Computed values

| crystal | symmetry | method | spin-orbit split-off energy [eV] | VB spin splitting [meV] | α (VB spin splitting) [eV Å] | CB spin splitting [meV] | k-linear conduction-band spin-splitting coefficient [eV Å] |
|---|---|---|---|---|---|---|---|
| MgHgTe2 | I-42d | r²SCAN with spin–orbit coupling | 0.78 | 1 | 0.09 | 0.00 | 0.10 |
| Ne | Fm-3m, cubic | r²SCAN with spin–orbit coupling | 0.11 | 0.00 | 0.00 | 0.00 | 0.00 |
| ZrRu2Ge | Fm-3m, cubic | r²SCAN with spin–orbit coupling | 0.085 | 0.00 | 0.00 | 0.00 | 0.00 |
| antiperovskite Na3OCl | - | r²SCAN with spin–orbit coupling | 0.030 | 0.00 | 0.00 | 0.00 | 0.00 |